{"compound": "clean, distorted cubic TaN(100) surface", "system": "surface Ta atom (bonded to 5 N, and to F of the adsorbate; 0.7 Å below the adsorbate-free surface's top heavy atom) beside intact adsorbed CHF3, adsorbed at an areal density of 0.65/nm²", "method": "r²SCAN ΔSCF on r²SCAN+rVV10 geometries", "remark": "its lab check passed, but had no case like this; the thin slab distorts; the surface is metastable, as it has a lower form; the slab is probably too thin, so it may be 0.4 eV off", "ΔE_B(Ta 4f7/2) relative to the substrate line [eV]": -0.10, "initial-state Ta 4f7/2 chemical shift referenced to the substrate signal [eV]": -0.22, "final-state contribution to the Ta 4f7/2 core-level shift relative to the substrate peak [eV]": 0.12}
{"compound": "clean C54-TiSi₂(001)", "system": "Ta atom (in F4Ta; bonded to 4 F, and to 2 Si of the surface) of reacted TaF5 (split into F4Ta (on Si and Ti) and F (on Ti)), adsorbed at an areal density of 0.64/nm²", "method": "r²SCAN ΔSCF on r²SCAN+rVV10 geometries", "remark": "not checked against measurements; the thin slab distorts; the surface is metastable, as it has a lower form; other products may be lower; less sure for a transition metal in a compound", "XPS chemical shift of Ta 4f7/2 vs. Ta bonded to 5 F in TaF₅(g) (adsorbate-free surface work function added) [eV]": -7.68, "Ta 4f7/2 binding-energy shift excluding final-state relaxation, with the pre-adsorption surface work function added (reference: Ta bonded to 5 F in gas-phase TaF₅) [eV]": -3.31, "final-state (FS) term of the Ta 4f7/2 CLS (ref. Ta bound to 5 F in TaF₅ gas, adsorbate-free surface WF added) [eV]": -4.37}
{"compound": "hexagonal La₂O₃(0001) hydroxylated to 10.0 OH groups/nm²", "system": "Ta atom (in C8H24N4Ta; bonded to 4 N, and to 2 O of the surface) of the adsorbed product of the step O-H* + Ta(NMe2)5 → O-Ta(NMe2)4* + HNMe2, adsorbed at an areal density of 0.83/nm²", "method": "r²SCAN ΔSCF on r²SCAN+rVV10 geometries", "remark": "not checked against measurements; one of several forms of this termination; the surface is metastable, as it has a lower form; the product may have lower forms; a little less sure, as it converged slowly; less sure for a transition metal in a compound", "Ta 4f7/2 binding-energy shift from the gas-phase Ta(NMe2)5 reference (Ta bonded to 5 N) [eV]": -1.00, "final-state (screening) part of the Ta 4f7/2 shift (relative to Ta bonded to 5 N in gaseous Ta(NMe2)5) [eV]": -0.76}